| Compound | Case | Method | Remark | ¹⁷O QCC (C_Q) [MHz] |
|---|---|---|---|---|
| InGaZnO4 (amorphous, low density, 5.53 g/cm³) | O atom (bonded to 3 In and 1 Zn; 3.91 Å from the defect) at an O vacancy holding one H (charge +1; as H on metal; the missing O was bonded to 4 In; nearest metals In at 2.2 Å, In at 2.3 Å, In at 2.5 Å, In at 2.5 Å and Ga at 3.5 Å) | LAK on r2SCAN geometries | such values missed their lab check; a learned potential made the glass | -2.24 |